compound	system	functional	remark	result
the gas-phase reaction TiH(OMe)3 → Ti(OMe)3 + H	-	PBE0-D3(BJ)	not checked against measurements	reaction entropy at 298 K and 1 bar 129 J/(mol K)
gas-phase protolytic ligand exchange between Ga(C2H5)3 and CH3C(O)OH forming Ga(CH3C(O)O)(C2H5)2 and C2H6	-	ωB97X-D3(BJ)	-	reaction entropy at 298 K and 1 bar -36.8 J/(mol K); zero-point contribution to the reaction enthalpy 3.2 kJ/mol
the gas-phase protolysis Rh(Me-amd)(CO)2 + N2H4 → Rh(NH2NH)(CO)2 + HMe-amd	HMe-amd: N,N'-dimethylacetamidine, Me-amd: N,N'-dimethylacetamidinate	ωB97X-D3(BJ)	-	reaction entropy at 298 K and 1 bar 21.6 J/(mol K); zero-point contribution to the reaction enthalpy 2.8 kJ/mol
gas-phase metathesis CpNi(C₃H₅) + SiCl4 → CpNiCl + SiCl3CH2CHCH2	-	ωB97X-D3(BJ)	-	reaction entropy at 298 K and 1 bar 45.7 J/(mol K); zero-point contribution to the reaction enthalpy -2.0 kJ/mol
the gas-phase insertion Ru(CH3)Cp(CO)2 + SiF2 → Ru(SiF2CH3)Cp(CO)2	-	ωB97X-D3(BJ)	-	reaction entropy at 298 K and 1 bar -180.2 J/(mol K); zero-point contribution to the reaction enthalpy 8.1 kJ/mol
gas-phase abstraction reaction of H atoms with TaI5 to give TaI4 and HI	-	ωB97X-D3(BJ)	-	reaction entropy at 298 K and 1 bar 50.5 J/(mol K)